Calculated properties

Formula & Symmetry & System & Method & Remark & Result \\
\hline
In$_{15}$Y$_{15}$Pb$_2$O$_{48}$ & P1 & ($\bar{1}$11) surface plane & DFT-r2SCAN & may be polar & specific surface energy 1.28 J/m^2 \\
Ni$_2$La$_5$Si$_3$ & P6$_3$/m & - & DFT-r2SCAN & the magnetic order is undecided & max. atomic moment 0.22 μ_B; spontaneous magnetization 0.07 T; absolute value of the spin polarization at E$_F$ 31 % \\